{"formula": "CaSnSe₂", "sg": "R3̄m, #166", "case": "neutral Vac(Se)", "xc": "r²SCAN+rVV10", "change of the net moment by a vacancy [μB]": 0.00}
{"formula": "Pr₂Tb₃Si₄", "sg": "P2₁/c, #14", "xc": "r²SCAN", "shear modulus [GPa]": 45, "Young's modulus [GPa]": 112}
{"formula": "Ca7V3N9", "sg": "P21", "xc": "r²SCAN", "net moment [μB/atom]": 0.00}
{"formula": "AlB2-type TaB2", "sg": "P6/mmm", "case": "(11-22) surface", "xc": "LDA", "surface energy [J/m2]": 2.25}
{"formula": "CaInI₃", "sg": "Cmcm, #63", "xc": "HSE06", "computed band gap [eV]": 3.64}
{"formula": "Sr3Ga2O6", "sg": "I4/mmm", "xc": "r²SCAN+rVV10", "density-of-states mass of the electrons [mₑ]": 0.43, "density-of-states mass of the holes [mₑ]": 2.25, "electrons' least distance to the next band, among the states near their edge [eV]": 1.52, "electron mass in the lightest direction [mₑ]": 0.33, "electron mass in the heaviest direction [mₑ]": 0.90, "distance from the electrons' edge to the other spin's [eV]": 0.00}
{"formula": "Cd₁₅IrO₈Te₈", "sg": "P1, #1", "xc": "r²SCAN", "net moment [μB/atom]": 0.00}
{"formula": "Pd (palladium)", "sg": "Fm3̄m, #225", "case": "(331)-oriented surface", "xc": "r²SCAN", "surface energy [J/m2]": 1.76, "observed": "Pd (fcc, Fm-3m): mean surface energy = 2.1 J/m²"}
{"formula": "Rb₂Se₂S", "sg": "Cmc2₁, #36", "xc": "r²SCAN+rVV10", "density [g/cm³]": 3.69, "energy above competing phases [meV/atom]": 32, "cohesive energy [eV/atom]": 2.97}
{"formula": "MgZr₅Al₃", "sg": "P6₃/mcm, #193", "xc": "r²SCAN", "volume [Å³/atom]": 20.2}
{"formula": "CuAsTe", "sg": "Pnma", "xc": "GGA-PBEsol", "bulk modulus [GPa]": 62}
{"formula": "Ta₅Rh", "sg": "Cmmm, #65", "xc": "r²SCAN", "net moment [μB/atom]": 0.00}
{"formula": "YCuTeSe", "sg": "P2₁/c, #14", "case": "neutral Vac(Cu), Cu-rich", "xc": "r²SCAN+rVV10", "defect formation energy [eV]": 0.20}
{"formula": "AcTiGe₃", "sg": "P6₃/mmc, #194", "case": "(112̄0)-oriented surface", "xc": "r²SCAN", "work function [eV]": 4.03}
{"formula": "Ni₉O₁₀", "sg": "P1̄, #2", "case": "(22̄1)-oriented surface", "xc": "r²SCAN", "surface energy [J/m2]": 1.11}
{"formula": "Ru2Rh3", "sg": "C2/m", "xc": "r²SCAN", "shear modulus [GPa]": 189, "Young's modulus [GPa]": 469}
{"formula": "RhInSb", "sg": "Aem2, #39", "xc": "r²SCAN+rVV10", "density [g/cm³]": 9.26, "cohesive energy [eV/atom]": 4.18, "states at Fermi level [per eV per atom]": 0.343}
{"formula": "SrFeTeO₆", "sg": "C2, #5", "xc": "r²SCAN", "density [g/cm³]": 4.96, "energy above competing phases [meV/atom]": -15, "cohesive energy [eV/atom]": 4.66}
{"formula": "Ga₂AlN₃", "sg": "Cmc2₁, #36", "xc": "r²SCAN+rVV10", "shear modulus [GPa]": 119, "Young's modulus [GPa]": 300}
{"formula": "SrMn2P2", "sg": "I4/mmm", "xc": "r²SCAN", "energy of formation [eV/atom]": -1.00}
{"formula": "Ba₁₆SbO₁₅", "sg": "Fmmm, #69", "xc": "r²SCAN0", "volume [Å³/atom]": 22.5}
{"formula": "Al₃BN₄", "sg": "Cm, #8", "xc": "HSE06", "computed least direct gap [eV]": 5.29}
{"formula": "double perovskite Ca₂CrWO₆", "xc": "r²SCAN+U", "remark": "the magnetic order is undecided", "net moment [μB/atom]": 0.20}
{"formula": "ordered CdTe₀.₅Se₀.₅", "sg": "P4̄m2, #115", "case": "(112)-oriented surface", "xc": "r²SCAN+rVV10", "semilocal electron affinity [eV]": 4.65, "semilocal ionisation energy [eV]": 5.63}
{"formula": "ThCr2Si2-type SrPd₂Sb₂", "xc": "r²SCAN", "volume [Å³/atom]": 23.8}
{"formula": "chalcopyrite zinc tin diphosphide", "xc": "r²SCAN+rVV10", "elongation of the equilibrium shape": 1.06, "flatness of the equilibrium shape": 1, "share of the equilibrium shape on its main form of face [%]": 34, "mean surface energy of the equilibrium shape [J/m²]": 1.00, "formation energy of a 5 nm particle [eV per atom]": -0.093, "sphericity of the equilibrium shape": 0.97}
{"formula": "BiPdS", "sg": "P213", "case": "(210) surface", "xc": "r²SCAN", "work function [eV]": 4.62}
{"formula": "Ta₁₂Al₈C₃S", "sg": "R32, #155", "case": "spin-unpolarized", "xc": "r²SCAN", "energy of formation [eV/atom]": -0.50}
{"formula": "SrCaSn", "sg": "Pnma, #62", "xc": "HSE06", "net moment [μB/atom]": 0.00}
{"formula": "MgGa₂GeN₄", "sg": "I4̄2m, #121", "case": "(110)-oriented surface", "xc": "r²SCAN", "remark": "from the mean of two faces 0.9 eV apart", "semilocal electron affinity [eV]": 3.40, "semilocal ionisation energy [eV]": 6.02}
{"formula": "YZr₂N₃", "sg": "I4/mmm, #139", "xc": "GGA-PBEsol", "volume [Å³/atom]": 12.5}
{"formula": "YMg₄Pd₂", "sg": "P4₂/mnm, #136", "case": "(110)-oriented surface", "xc": "RPBE", "adsorption energy of H by RPBE [eV]": -0.25, "adsorption energy of CO by RPBE [eV]": -0.979, "adsorption energy of H less that of CO by RPBE [eV]": 0.73}